LDA predicts that Au₆CuPd (I4/mmm) has a calculated E_gap of 0.00 eV. HSE12s predicts that a neutral S vacancy (next to 2 Mo and 1 W) in a sheet of NbW2Mo2S10 (30-atom cell) has a calculated largest energy gap near the Fermi level of 0.912 eV and a calculated occupied-unoccupied gap of 0.070 eV. r2SCAN+SOC gives the MoTa(110) surface (I4/mmm) (14.4 Å film) (remark: doubtful: it includes the strain energy of another functional's geometry) a surface energy of 3.47 J m⁻². r²SCAN gives GeMoTi (Pnma) an E_form of -0.51 eV atom⁻¹. GGA-PBEsol predicts that a neutral Se-on-Pb antisite in Li2PbGeSe4 (I-42m) (32-atom cell, from the pure elements) has a formation energy of 1.86 eV. r²SCAN predicts that a neutral P interstitial in Y2Pt6P (C2/m) (36-atom cell) has a maximum host-atom displacement of 0.358 Å. r²SCAN gives the (110) surface of Ga2V2O7 (C2/m) (14.6 Å film) an ionization potential (IP) of 4.70 eV. r2SCAN+D3(BJ)-ATM predicts that a neutral In antisite on the Al site (In_Al) (site 2 of 4) in Al₄AsInP₄ (R3m) (40-atom cell, from the pure elements) has a formation energy of 0.75 eV. AM05 predicts that a neutral Rh vacancy (V_Rh) in InRhZnZr (F4̄3m) (32-atom cell, from the pure elements) (remark: doubtful: it includes the strain energy of another functional's geometry) has a formation energy of 2.30 eV. GGA-PBEsol gives the (100) surface of VWMoGe6 (Fmm2) (4.6 Å film) a surface energy of 1.71 J m⁻². MACE-MPA-0 (machine-learned potential) predicts that Co₂Ni₃Pd₂ (R3m) has a second-order elastic constant C44 of 68.62 GPa, a polycrystalline Poisson's ratio ν (Hill average) of 0.318, a polycrystalline longitudinal sound velocity of 5.535 km s⁻¹, an isotropic aggregate V_S of 2.860 km s⁻¹ and a Debye temperature from elastic wave velocities of 411.6 K. HSE06 predicts that a neutral Sn antisite on the Ge site (Sn_Ge) (site 2 of 3) in Ge₃Si₁₀Sn (Cm) (28-atom cell) has a calculated largest energy gap near the Fermi level of 0.806 eV and a calculated occupied-unoccupied gap of 0.806 eV.